First-principles data

The reaction O-H* + Mo(PhEt)2 → O-Mo(PhEt)(PhEt·H)* (Mo(PhEt)2 = bis(ethylbenzene)molybdenum) on amorphous HfO$_{2}$ with 6.7 OH/nm² (slab cell with a surface area of 1.19 nm²) was studied in HSE06-D3(BJ)//r²SCAN+rVV10 (remark: r2SCAN+rVV10 missed its lab check on barriers; a lower path may exist; crowded by its periodic images; one patch of a glass that a learned potential made), where its E$_{TS}$ − E$_{IS}$, with the adsorbed state as initial state (IS) equals 1.90 eV and its transition-state energy relative to the separated reactants equals 0.25 eV.
Within rev-vdW-DF2//r²SCAN+rVV10, the reaction C2H5* + H2 → C2H6 + H* at a full inhibitor layer of iodoethane (bound by EtI → C2H5* + I*; 1.7 per nm²) on bare TiN(100) surface (slab cell with a surface area of 1.78 nm²) (remark: r2SCAN+rVV10 missed its lab check on layers' densities and losses) is found to have an E$_{TS}$ − E$_{IS}$, with the adsorbed state as initial state (IS) of 0.66 eV, a transition-state energy relative to the separated reactants of 0.43 eV, a ΔE$_{r}$ for forming the adsorbed products from the non-interacting reactants of -0.51 eV, a ΔE$_{r}$ for non-interacting reactants going to non-interacting products of -0.06 eV and a byproduct desorption energy, E$_{des}$ of 0.45 eV.
Within r²SCAN+rVV10, the reaction Mo(MeCp)(CO)2(NO) → Mo(CO)2(NO)* + MeCp* (Mo(MeCp)(CO)2(NO) = dicarbonyl(methylcyclopentadienyl)(nitrosyl)molybdenum) on amorphous MoO$_{3}$ with 4.1 × 10¹⁴ OH/cm² (model of Mo native oxide) (slab cell with a surface area of 1.46 nm²) (remark: this method missed its lab check on barriers; a lower path may exist; a structure isn't fully relaxed; one patch of a glass that a learned potential made; the saddle may be that of another motion) is found to have an E$_{TS}$ − E$_{IS}$, with the adsorbed state as initial state (IS) of 2.23 eV and a transition-state energy relative to the separated reactants of 1.10 eV.
Within r²SCAN+rVV10, the reaction MoO2(acac)2 → MoC10H14O5* + O* (MoO2(acac)2 = bis(acetylacetonato)dioxomolybdenum) on H-terminated Si(100)-(2×1), one H per surface dimer atom (slab cell with a surface area of 2.36 nm²) (remark: this method missed its lab check on barriers) is found to have an E$_{TS}$ − E$_{IS}$, with the adsorbed state as initial state (IS) of 0.61 eV and a transition-state energy relative to the separated reactants of -0.17 eV.
Within optB88-vdW//r²SCAN+rVV10, the reaction MoCl5 → MoCl4* + Cl* (opening one of the surface's Si-O bonds) on α-cristobalite SiO2(101) with 4.9 Cl per nm² (1.63 nm² cell) (remark: r2SCAN+rVV10 missed its lab check on barriers; a lower path may exist) is found to have an E$_{TS}$ − E$_{IS}$, with the adsorbed state as initial state (IS) of 3.21 eV and a transition-state energy relative to the separated reactants of 2.67 eV.
Within rev-vdW-DF2//r²SCAN+rVV10, the reaction MoF6 → MoF5* + F* on ruthenium (0001) with 100% of its fcc hollows filled by adsorbed H (slab cell with a surface area of 1.01 nm²) (remark: r2SCAN+rVV10 missed its lab check on barriers; a structure isn't fully relaxed; the saddle may be that of another motion) is found to have an E$_{TS}$ − E$_{IS}$, with the adsorbed state as initial state (IS) of 1.69 eV.
Within rev-vdW-DF2//r²SCAN+rVV10, the reaction HfCp(NMe2)3 → C11H22HfN3* + H* (by C-H scission; HfCp(NMe2)3 = (cyclopentadienyl)tris(dimethylamido)hafnium) on clean (100) facet of Cu (slab cell with a surface area of 1.01 nm²) (remark: r2SCAN+rVV10 missed its lab check on barriers; crowded by its periodic images; the adsorbed molecule has a nearly broken bond) is found to have an E$_{TS}$ − E$_{IS}$, with the adsorbed state as initial state (IS) of 1.20 eV.
Within r²SCAN+rVV10, the reaction N-H* + Mo(PhEt)2 → N-Mo(PhEt)(PhEt·H)* (Mo(PhEt)2 = bis(ethylbenzene)molybdenum) on β-Si$_{3}$N$_{4}$(0001) with mixed OH/NH termination (6.0 and 6.0 groups per nm², respectively) (slab cell with a surface area of 1.50 nm²) (remark: this method missed its lab check on barriers; a lower path may exist; a structure isn't fully relaxed; its electronic state is in doubt; the slab has a lower form) is found to have an E$_{TS}$ − E$_{IS}$, with the adsorbed state as initial state (IS) of 4.87 eV and a transition-state energy relative to the separated reactants of 3.94 eV.